First-principles data

With HSE06 hybrid DFT, we obtain for the Ca–Li complex (Ca$_\text{Hf}$–Li$_\text{i}$) in monoclinic HfO$_{2}$ (charge 0, spin 1/2, about C1 symmetry, nucleus: O with 2 Hf at 2.07 to 2.12 Å, 1 O at 2.29 Å and 1 Ca at 2.36 Å, with the most spin) (remark: this charge is never the stable one) an oxygen-17 hyperfine interaction tensor eigenvalue closest to zero of 29.0 MHz, an intermediate-magnitude principal value of the ¹⁷O hyperfine tensor of 30.8 MHz, a ¹⁷O principal hyperfine coupling constant (largest in magnitude) of -244 MHz and an A$_{iso}$^core(¹⁷O) of 78.1 MHz.